Computed values

Cu2CdSiS4 in I-4 was studied in HSE06, where its calculated direct band gap equals 2.59 eV and its calculated SOC-corrected band gap equals 2.57 eV. Measurements on Cu2CdSiS4 (orthorhombic, Pmn21) find a band gap of 2.45 eV. Measurements on Cu2CdSiS4 (wurtz-stannite, Pmn21) find a band gap of 2.45 eV (300 K, indirect).
Within HSE06, NaCa13Cm(O2)15 in I4 is found to have a calculated direct band gap of 5.22 eV.
Mg11(CN2)9(OH)2Cl2 in P-3m1 was studied in HSE06, where its calculated direct band gap equals 2.73 eV.
Zn2Be4SeS5 in Cm was studied in HSE06, where its calculated direct band gap equals 4.05 eV.